Computed values

* tetragonal ZrMoN (100) surface (P4/nmm), slab: large: the study of adsorption in BEEF-vdW (on RPBE's structures) standard deviation of the oxygen adsorption energy over the BEEF-vdW ensemble 0.26 eV
* orthorhombic TaMoB2 (111) surface (Amm2): the study of adsorption in BEEF-vdW (on RPBE's structures) standard deviation of the oxygen adsorption energy over the BEEF-vdW ensemble 0.19 eV
* trigonal Mn4FeSi3 (0001) surface (P-31m): the study of adsorption in BEEF-vdW (on RPBE's structures) standard deviation of the oxygen adsorption energy over the BEEF-vdW ensemble 0.25 eV
* cubic Co23B6 (111) surface (Fm-3m): the study of adsorption in BEEF-vdW (on RPBE's structures) standard deviation of the oxygen adsorption energy over the BEEF-vdW ensemble 0.20 eV
* cubic Fe3Ge (111) surface (Pm-3m): the study of adsorption in BEEF-vdW (on RPBE's structures) standard deviation of the oxygen adsorption energy over the BEEF-vdW ensemble 0.20 eV
* orthorhombic Pt3Ge2 (110) surface (Cmcm): the study of adsorption in BEEF-vdW (on RPBE's structures) standard deviation of the oxygen adsorption energy over the BEEF-vdW ensemble 0.32 eV, σ(E_ads) of CO from the BEEF-vdW ensemble 0.11 eV, standard deviation of E_ads(O) − E_ads(CO) over the BEEF-vdW ensemble 0.36 eV
* TaGa3 (I4/mmm), (112) surface: the study of adsorption in BEEF-vdW (on RPBE's structures) standard deviation of the oxygen adsorption energy over the BEEF-vdW ensemble 0.23 eV
* hexagonal ScVB4 (10-12) surface (P6/mmm), slab: large: the study of adsorption in BEEF-vdW (on RPBE's structures) standard deviation of the oxygen adsorption energy over the BEEF-vdW ensemble 0.26 eV
* cubic Co2GaSn (110) surface (Fm-3m): the study of adsorption in BEEF-vdW (on RPBE's structures) standard deviation of the oxygen adsorption energy over the BEEF-vdW ensemble 0.30 eV
* trigonal Nb2C (0001) surface (P-3m1): the study of adsorption in BEEF-vdW (on RPBE's structures) standard deviation of the oxygen adsorption energy over the BEEF-vdW ensemble 0.29 eV
* tetragonal Hf4NbN4 (001) surface (I4/m): the study of adsorption in BEEF-vdW (on RPBE's structures) standard deviation of the oxygen adsorption energy over the BEEF-vdW ensemble 0.44 eV
* tetragonal CaNbN2 (001) surface (I4_1/amd), slab: large: the study of adsorption in BEEF-vdW (on RPBE's structures) standard deviation of the oxygen adsorption energy over the BEEF-vdW ensemble 0.26 eV